Calculated properties

hexagonal TaW₂MoP₄ (P6̄m2, no. 187) / mBEEF / V/N 14.4 Å3/atom
tetragonal InAl₂P₃ (I4̄m2, no. 119), uniaxially strained by +1% along [001] / PET-OMat-S (machine-learned potential) / κl,avg (300 K) 29.64 W m-1 K-1 / phonon thermal conductivity perpendicular to the c-axis at room temperature 34.91 W m-1 K-1 / directionally averaged lattice thermal conductivity at room temperature without isotope scattering 29.70 W m-1 K-1
monoclinic Ac₂Lu₂Te₃S₃ (Cm, no. 8) / PET-MAD-S 1.6 (machine-learned potential) / V/N 29.6 Å3/atom
monoclinic Zn₃CdO₂S₂ (C2, no. 5) / HSE06 / calculated band gap 2.13 eV
rhombohedral TlAsTe₂ (R3m, no. 160) / GGA-PBEsol / softest optical mode frequency at q = 0 (negative if unstable) 46.92 cm⁻¹
monoclinic La₃NOSeS (Cm, no. 8) / N12 (remark: doubtful: it includes the strain energy of another functional's geometry) / formation energy per atom -2.25 eV per atom
orthorhombic ordered Cs₀.₅Rb₀.₅Te (Pmc2₁, no. 26), (001) biaxial strain, ε = -2% / PET-OMat-S+D3(BJ) (machine-learned potential) / softest optical mode frequency at q = 0 (negative if unstable) 30.46 cm⁻¹
trigonal CaZn₇O₈ (P3m1, no. 156), +2.25% equibiaxial strain in (101̄0), other strain components zero / GGA-PBEsol (remark: doubtful) / static εr 10.9
monoclinic Rb₄HClBr₂ (P2/m, no. 10) / N12-SX / calculated lowest direct band-gap energy E_dir 4.683 eV
Ta2VC3 (P4/mmm) / HSE06 (remark: doubtful: it includes the strain energy of another functional's geometry) / formation energy per atom -0.63 eV per atom
cubic CaZrCl₆ (Fm3̄m, no. 225) / rev-vdW-DF2 / V/N 34.8 Å3/atom
tetragonal Sc₂HfInC (P4/mmm, no. 123) / HISS+SOC / average DOS within approximately ±0.2 eV of the Fermi level 0.318 states/eV per atom / G_VRH 106.1 GPa / aggregate Young's modulus Y (VRH) 248.8 GPa / second-order elastic constant C11 262.5 GPa / second-order elastic constant C12 47.62 GPa / second-order elastic constant C13 50.79 GPa